(010)-oriented Ca2AgZn surface [Amm2], 6.1 Å film | GGA-PBEsol | mean distance to the nearest neighbour: 2.858 Å | distance between the film's outermost nuclei: 4.130 Å | shortest distance between two atoms: 2.614 Å
(100)-oriented C54 TiGe2 surface, 3.8 Å film | GGA-PBEsol | mean distance to the nearest neighbour: 2.522 Å | distance between the film's outermost nuclei: 2.395 Å | shortest distance between two atoms: 2.446 Å
(11-20)-oriented HfZrCN surface [P3m1], 9.6 Å film | GGA-PBE | mean distance to the nearest neighbour: 2.195 Å | distance between the film's outermost nuclei: 8.046 Å | shortest distance between two atoms: 2.088 Å
CuAuSn, (001)-oriented film, about 13 Å thick, with Si for the outermost Sn | GGA-PBE | mean distance to the nearest neighbour: 2.636 Å | height between the outermost atoms: 9.960 Å | distance from a replaced site to the nearest atom of the rest of the film: 2.523 Å
SrCo2As2 [I4/mmm], (101) surface, 11.1 Å film | GGA-PBE | mean distance to the nearest neighbour: 2.457 Å | distance between the film's outermost nuclei: 10.12 Å | shortest distance between two atoms: 2.233 Å
(010)-oriented TaWO4 surface [Cmmm], 7.0 Å film | r2SCAN meta-GGA | mean distance to the nearest neighbour: 1.958 Å | distance between the film's outermost nuclei: 6.997 Å | shortest distance between two atoms: 1.867 Å
(100)-oriented CoFe surface [Cmmm], 9.7 Å film | GGA-PBEsol | mean distance to the nearest neighbour: 2.377 Å | distance between the film's outermost nuclei: 8.329 Å | shortest distance between two atoms: 2.341 Å
(100)-oriented NiSi surface [Pmmn], 9.0 Å film | GGA-PBE | mean distance to the nearest neighbour: 2.319 Å | distance between the film's outermost nuclei: 7.465 Å | shortest distance between two atoms: 2.272 Å
(010)-oriented RhIrO4 surface [Cmmm], 9.7 Å film | GGA-PBE | mean distance to the nearest neighbour: 1.969 Å | distance between the film's outermost nuclei: 8.912 Å | shortest distance between two atoms: 1.951 Å
(010)-oriented Al2O3 surface [Pnnm], 14.6 Å film | GGA-PBE | mean distance to the nearest neighbour: 1.725 Å | distance between the film's outermost nuclei: 13.99 Å | shortest distance between two atoms: 1.686 Å
(010)-oriented CrMnAs2 surface [Pmc21], 6.1 Å film | GGA-PBEsol | mean distance to the nearest neighbour: 2.337 Å | distance between the film's outermost nuclei: 5.096 Å | shortest distance between two atoms: 2.302 Å
(001)-oriented rock salt LuBi surface [Fm-3m], 9.2 Å film | r2SCAN meta-GGA | mean distance to the nearest neighbour: 3.046 Å | distance between the film's outermost nuclei: 6.470 Å | shortest distance between two atoms: 2.981 Å
SrAl4, (100)-oriented film, about 11 Å thick, with Ga for the outermost Al | GGA-PBEsol | mean distance to the nearest neighbour: 2.774 Å | height between the outermost atoms: 8.861 Å | distance from a replaced site to the nearest atom of the rest of the film: 2.647 Å
ZnAl2S4 [R3m], two-dimensional structure, 1 layer | PBE+D3(BJ) | mean distance to the nearest neighbour: 2.270 Å | height between the outermost atoms: 9.028 Å | lattice constant a: 3.628 Å
BaCa2As2 [Cmc21], (100) surface, 9.3 Å film | GGA-PBEsol | mean distance to the nearest neighbour: 2.898 Å | distance between the film's outermost nuclei: 10.03 Å | shortest distance between two atoms: 2.786 Å
PbSn3O8 [Cmmm], (010) surface, 3.4 Å film | GGA-PBEsol | mean distance to the nearest neighbour: 2.038 Å | distance between the film's outermost nuclei: 2.590 Å | shortest distance between two atoms: 1.976 Å